DFT results

When the (100) facet of USiS (No. 129) (9.3 Å thick) is calculated with GGA-PBEsol, the density of states within about 0.2 eV of the Fermi energy is 1.847 states/eV per atom, the spin polarization near the Fermi level is 62.64 % and the largest on-site spin moment is 1.784 μ_B.
When the (010) facet of Ni<sub>5</sub>Ir (No. 38) (3.8 Å thick) is calculated with GGA-PBEsol, the surface formation energy is 2.73 J m⁻².
We ran HSE on the (010) facet of Al<sub>4</sub>Cu<sub>2</sub>Ti<sub>3</sub> (No. 12) (4.2 Å thick) and found that its density of states within about 0.2 eV of the Fermi energy is 0.535 states/eV per atom.
We ran DFT-LDA on the (100) surface of HfNi7As2 (I4/mmm) (5.6 Å film) and found that its workfunction is 4.33 eV.
We ran r2SCAN+D3(BJ)+SOC on a neutral silver-on-gold antisite defect (AgAu) (next to 2 Pd and 6 Sn) in Sn<sub>8</sub>AgAu<sub>4</sub>Pd<sub>3</sub> (No. 164) (48-site supercell, all Δμ = 0 relative to the elemental phases) (remark: doubtful: it includes the strain energy of another functional's geometry) and found that its ΔE<sub>f</sub> is 0.53 eV.
We ran GGA-PBEsol on a neutral vacancy on the indium sublattice (VIn) (site 4 of 5) in GaIn<sub>5</sub>As<sub>6</sub> (No. 156) (36-site supercell, all Δμ = 0 relative to the elemental phases) (remark: doubtful) and found that its ΔE<sub>f</sub> is 3.02 eV.
When SrVZnF6 (P312) is calculated with SOGGA, the largest on-site spin moment is 2.658 μ_B.
We ran r²SCAN on Pt substituting for Te (6-fold site) in Te4O9 (R-3) (1 in 8) and found that its total spin moment per cell is 2 μ_B and its largest on-site spin moment is 0.550 μ_B.
We ran HSE on SnZn<sub>5</sub>Sc<sub>6</sub> (No. 65) (remark: doubtful: it includes the strain energy of another functional's geometry) and found that its heat of formation is -0.45 eV per atom.
When Pd<sub>3</sub>TiCa<sub>2</sub>Sb<sub>4</sub> (No. 21) is calculated with AM05, the density of states within about 0.4 eV of the Fermi energy is 0.491 states/eV per atom, the spin polarization near the Fermi level is 4.67 % and the largest on-site spin moment is 0.150 μ_B.
We ran r2SCAN+D3(BJ) on the (10-10) facet of rhombohedral CaC<sub>6</sub> (5.0 Å thick) (remark: doubtful) and found that its density of states within about 0.2 eV of the Fermi energy is 0.257 states/eV per atom.
When the (100) surface of Pd5Cu2Sb (I4/mmm) (10.1 Å film) is calculated with HSE, the calculated VBM–CBM gap is 0.00 eV.
We ran DFT-LDA on BiSbS<sub>2</sub>I<sub>2</sub> (No. 31) and found that its harmonic average of the effective mass of holes over crystal directions is 0.632 mₑ.
We ran MACE-MPA-0 (machine-learned potential) on SrOsO3 (C2/m) and found that its wavenumber of the lowest-lying optical phonon at the Brillouin zone centre (negative if imaginary) is 85.28 cm-1.
When the (100) facet of BiAlO<sub>4</sub> (No. 65) (13.0 Å thick) is calculated with GGA-PBEsol, the workfunction is 7.16 eV.
When the (010) surface of Rh5Cu (C2/m) (7.5 Å film) is calculated with HSE (remark: doubtful: it includes the strain energy of another functional's geometry), the surface formation energy is 2.37 J m⁻².